Computed values

At the ωB97X-D3(BJ) level, the gas-phase ligand exchange B(CH3)3 + GeH4 → BH(CH3)2 + GeH3CH3 shows an activation entropy at 298 K and 1 bar relative to the separated reactants on the singlet surface of -167.7 J/(mol K) and a ZPE(TS) − ΣZPE(isolated reactants) for the singlet path of 18.4 kJ/mol. According to rev-vdW-DF2//r2SCAN+rVV10, the reaction As4(g) → As4* (adsorption of a growth species) on (111)A-oriented InP with a clean 2×2 surface (1.80 nm² surface cell) (remark: not checked against measurements) has an adsorbate binding energy Eb (negative if bound) of -0.62 eV. At the r2SCAN+rVV10 level, C6H5NH2 on clean Cu(110) (molecular adsorption, coverage 0.93 nm⁻²) shows a slab deformation energy of 0.11 eV, an adsorbate strain energy (distortion/interaction analysis) of 0.12 eV, an interaction energy of the strained adsorbate and surface in the distortion/interaction analysis of -1.92 eV and a non-local dispersion part of the adsorption energy of -0.64 eV. According to HISS, N on O's site near the interface of amorphous Al2O3 on amorphous InGa3Zn2O8 (0.7 Å into the amorphous Al2O3 from interface 1, at a site bonded to 3 Al) (remark: one site in one model; includes a wider rearrangement of the stack; not converged with the cell's size; its depth differs with its charge; the same calculation in HSE06 missed its lab check) has an effective U for charge state +2 of 0.46 eV.